The reaction WF6 → WF5* + F* on clean (110) surface of tungsten (supercell area of 1.13 nm²) was studied in r2SCAN+rVV10 (remark: this method missed its lab check on barriers), where its transition-state level, with the zero of energy at the separated reactants equals -2.10 eV.
Within rev-vdW-DF2//r2SCAN+rVV10, the reaction [C6H4FN]H* + Ru(EtCp)2 → [C6H4FN]Ru(EtCp)* + EtCpH (Ru(EtCp)2 = bis(ethylcyclopentadienyl)ruthenium) at a full inhibitor layer of FC6H4NH2 (bound by FC6H4NH2 → C6H5NF* + ½ H2; 2.5 per nm²) on clean (0001) surface of ruthenium (supercell area of 1.57 nm²) (remark: not checked against measurements) is found to have a transition-state level, with the zero of energy at the separated reactants of 2.01 eV, an ETS − EIS, with the adsorbed state as initial state (IS) of 2.76 eV, a ΔEr for forming the adsorbed products from the non-interacting reactants of 1.42 eV and a reaction energy from the separated reactants to the separated products of 0.63 eV.
Within optB88-vdW//r2SCAN+rVV10, the reaction F* + MoOCl4 → Cl* + MoOFCl3 on (111)-oriented TiN terminated by a full monolayer of fluorine instead of the next plane of nitrogen (supercell area of 0.93 nm²) (remark: r2SCAN+rVV10 missed its lab check on barriers; a lower path may exist; a structure isn't fully relaxed; its electronic state is in doubt; other bonds change too; the path was followed in a higher electronic state; the saddle may be that of another motion) is found to have a transition-state level, with the zero of energy at the separated reactants of -0.53 eV and a largest barrier from a minimum on the path itself of 0.35 eV.
Within r2SCAN+rVV10, the reaction Hf(NMe2)4 → HfC8H24N4(H)* (in which the surface's O-H bond parts, with what it took from the surface in brackets; Hf(NMe2)4 = tetrakis(dimethylamido)hafnium) at a full inhibitor layer of benzoic acid (bound by PhCOOH + OH* → C7H5O2* + H2O; 5.0 per nm²) on amorphous HfO2 with 6.7 OH per 100 Å² of surface (supercell area of 1.19 nm²) (remark: not checked against measurements; a surface atom is drawn up, over an unknown barrier; from a constrained structure, not a true saddle; one patch of a glass that a learned potential made) is found to have a transition-state level, with the zero of energy at the separated reactants of 3.17 eV and an ETS − EIS, with the adsorbed state as initial state (IS) of 3.91 eV.
The reaction [C4H9S]* + CoCp(CO)2 → C5H5* + [C4H9S]Co(CO)2 (CoCp(CO)2 = dicarbonyl(cyclopentadienyl)cobalt) at a full inhibitor layer of butanethiol (bound by BuSH → C4H9S* + ½ H2; 6.1 per nm²) on clean (111) surface of copper (supercell area of 1.48 nm²) was studied in optB88-vdW//r2SCAN+rVV10 (remark: not checked against measurements; an inhibitor lifts off the surface, over an unknown barrier; from a constrained structure, not a true saddle; its electronic state is in doubt), where its transition-state level, with the zero of energy at the separated reactants equals 3.09 eV and its ETS − EIS, with the adsorbed state as initial state (IS) equals 3.61 eV.